Simulation summary

rev-vdW-DF2 run on CH₃F/RuAl(110), clean surface, intact molecule, surface coverage 1.00 nm^-2 (remark: the same calculation in r2SCAN+rVV10 missed its lab check) finished: adsorption energy (negative if bound) = -0.28 eV
PBE0-D3(BJ)/SMD//B3LYP-D4 run on cleavage of the Al–N bond by aqueous F⁻ in the Al(OH)₂(H₂O)-NHAl(OH)₂(H₂O) cluster model of AlN, 3 additional explicit water molecules, 1 M etchant, pathway in which the metal first binds the incoming group (remark: this method missed its lab check; includes the metal's uptake of water; the metal may hold too few waters; forms with a further bridge, which can be much lower, were left out) finished: Gibbs energy of the reactant complex relative to the separated reactants (25 °C) = -6.9 kJ/mol, Gibbs energy of the first transition state relative to the separated reactants (Al-F forms and 2 H transfers, 25 °C) = 25.2 kJ/mol, Gibbs energy of the intermediate relative to the separated reactants (with the bond whole and a new group other than water on the metal, 25 °C) = -36.1 kJ/mol, Gibbs energy of the second transition state relative to the separated reactants (Al-N breaks, 25 °C) = 19.0 kJ/mol, Gibbs energy of the product complex relative to the separated reactants (25 °C) = -67.6 kJ/mol
RPBE//rev-vdW-DF2 run on step in which adsorbed NH₃ and adsorbed O react to give adsorbed NH₂ and adsorbed OH on Ir(111) (remark: not checked against measurements) finished: reaction energy (each species adsorbed separately) = 0.64 eV
HSE06-D3//r2SCAN+rVV10 run on Ge(100)-(2×1) with one H on each dimer atom and adsorbed NH₂, coverage 0.78 per nm², reacted: NH3 (with H from the surface, unbound) (remark: not checked against measurements; other products may be lower) finished: reactive adsorption energy from the gas (negative if exothermic) = -2.00 eV
harmonic transition-state theory on rev-vdW-DF2 run on dissociation of adsorbed CH₂CHCH₂ into adsorbed CH₂CHCH and H on Ni(111) (remark: this method missed its lab check on barriers) finished: log10 of the forward rate constant in s⁻¹ (200 °C) = 8.3, log10 of the forward rate constant in s⁻¹ (300 °C) = 9.1, log10 of the forward rate constant in s⁻¹ (400 °C) = 9.7, log10 of the backward rate constant in s⁻¹ (300 °C, per site at unit coverages) = 8.5
r2SCAN with semicore states run on amorphous multicomponent oxide with In, Ga and Zn cations in a mole ratio of 1:1:2, O atom (bonded to 1 In, 1 Ga and 2 Zn at 1.82 to 2.54 Å), no defects, quench #6 (remark: such values missed their lab check; a learned potential made the glass; the sign means little, as η is near 1) finished: quadrupole coupling C_Q of ¹⁷O = -2.89 MHz
rev-vdW-DF2 run on CH₃C(CH₂)CH₃* → CH₃C(CH₂)CH₂* + H* on Al/Sc-terminated Al₃Sc(111) (remark: this method missed its lab check) finished: activation barrier from the adsorbed reactant = 0.50 eV, energy of the transition state relative to the gas-phase reactant = -0.13 eV
r2SCAN meta-GGA run on A-type lanthanum sesquioxide, Ni in an interstitial position (remark: a lower state may be missing) finished: unpaired electrons (charge +4) = 0.0, unpaired electrons (charge +3) = 1, unpaired electrons (charge +2) = 2, unpaired electrons (charge +1) = 1, unpaired electrons (charge 0) = 0.0, unpaired electrons (charge -2) = 0.0